compound & space group & system & method & lowest q = 0 optical phonon frequency ν$_{opt}$ (minus sign if imaginary) [cm⁻¹] \\
\hline
tetragonal Co$_{3}$Mn & No. 123 & - & PET-OMat-S (machine-learned potential) & 190.3 \\
trigonal ordered Si$_{2.5}$Ge$_{0.5}$C$_{2}$ & No. 156 & - & MACE-MPA-0 (machine-learned potential) & 50.03 \\
hexagonal GeO$_{2}$ & - & - & DFT (PBEsol) & 114.0 \\
orthorhombic AsGaIn$_{3}$PSb$_{2}$ & No. 25 & uniaxial [001] strain of -3% & PET-OMat-S (machine-learned potential) & 43.86 \\